Calculated properties

Compound	Case	Method	Remark	net Ir loading per cycle at T = 100 °C [atoms/nm²]
thermal ALD of iridium on Ir(111) with IrH(CO)4 as the precursor, followed by NH3 and then H2	doses: 10 Pa for 2 s then 100 Pa for 10 s then 100 Pa for 10 s, with 5 s purges	a mean-field microkinetic model on optB88-vdW//rev-vdW-DF2 (worse than guessing on published processes)	this model missed its lab check; the model has no sink for the precursor's carbon, so any that stays limits growth; unlimited, CVD-like growth from an endless supply of gas	6.8